{"formula": "Ir5CuAl4", "sg": "P4/mmm", "case": "-1.5% biaxial strain in the (001) plane", "xc": "WC", "density of states within about 0.2 eV of the Fermi level [states/eV per atom]": 0.277}
{"formula": "Co8Ti", "sg": "I4/mmm, No. 139", "case": "uniaxial strain ∥ [001]: -0.8%", "xc": "PET-OMat-S (machine-learned potential)", "energy relative to the unstrained cell [meV/atom]": 0.272, "uniaxial stress, positive in tension [GPa]": -1.009}
{"formula": "F6HgRb2Ru", "sg": "Fm-3m, No. 225", "xc": "SevenNet-l3i5 (machine-learned potential)", "volume [Å³ per atom]": 22.4}
{"formula": "AgCuNiPtTi4", "sg": "Pmm2, No. 25", "xc": "EAM (force field)", "remark": "doubtful: it relaxed to a cell whose proportions differ from the given one's by over 8%", "volume [Å³ per atom]": 15.7}